Computed values

m-Li2ZrO3 by DFT (r2SCAN) => minimum lithium–oxygen bond distance d_min 2.05 Å, minimum zirconium–oxygen bond distance d_min 2.08 Å
ZrNbP (Pnma) by DFT (r2SCAN) => minimum niobium–phosphorus bond distance d_min 2.55 Å, minimum zirconium–phosphorus bond distance d_min 2.72 Å